First-principles data

HSE predicts that ordered Hf0.25Zr0.75O2 (space group I-42m) (+0.75% equibiaxial strain in (100)) has a reflectance at 589 nm of 13.63 %, a refractive index at 589 nm of 2.171, an extinction coefficient at 589 nm of 0.000 and a refractive index at 193 nm of 2.982.